{"compound": "Ta at the Σ3 (111)[1-10] symmetric tilt grain boundary (coherent twin) in fcc Ir", "system": "substituting for Ir, 1.3 solute atoms per nm²", "method": "PBEsol + Landauer transport", "remark": "the same calculation in r2SCAN missed its lab check on pure metals' clean boundaries; may not be converged", "ΔRA relative to the clean boundary [fΩ m²]": 0.0818, "Sharvin-corrected specific resistance [fΩ m²]": 0.178, "electron reflection coefficient R (mean) [%]": 25.5, "Landauer G/A [×10¹⁵ S/m²]": 1.428}